DFT results

| crystal | functional | minimum interfacial distance [Å] | interfacial dipole [eV] |
|---|---|---|---|
| Pt₂Si₃ (0001) (P6₃/mmc) on top of ScAlN₂ (010) (Pmc2₁) [wurtzite (10-10)] | r²SCAN+rVV10 | 1.77 | 2.74 |
| HfTe₃ (101̄) (P2₁/m) on top of AgScO₂ (011̄2) (R3̄m) | r²SCAN+rVV10 | 2.07 | 0.47 |